Computed values

compound & symmetry & system & theory & remark & result \\
\hline
monoclinic InGaZnO$_4$ & P2/m & indium-site vacancy, Ga and Zn ordered in rows, charge -1, spin 1, on the In site with 6 O at a mean 2.19 Å, about C2h symmetry, nucleus: In with 6 O at 2.15 to 2.21 Å, 3.82 Å from the atom with the most spin, mean of 2 alike & DD-PBE0 on HSE06 geometries & this charge is never the stable one & C$_Q$(¹¹⁵In) 148 MHz; integrated spin magnetization in the atom's Voronoi volume 0.000 electrons \\
low-cristobalite SiO$_2$ (101) facet terminated by single silanols at 4.9/nm² & - & Ru atom (in C7H11Ru; bonded to 5 C, and to 2 O of the surface) of the adsorbed product of the step O-H* + Ru(EtCp)(dmpd) → O-Ru(dmpd)* + EtCpH (dmpd = 2,4-dimethylpentadienyl), coverage 0.61 per nm² & PBEsol ΔSCF on r2SCAN+rVV10 geometries & its lab check passed, but had no case like this; its calibration, in a metal, may not carry over; the product may have lower forms; less sure for a transition metal in a compound & Ru 3d5/2 core-level binding energy (CLBE, from the surface's pre-adsorption vacuum level, aligned to one measured peak) 286.35 eV \\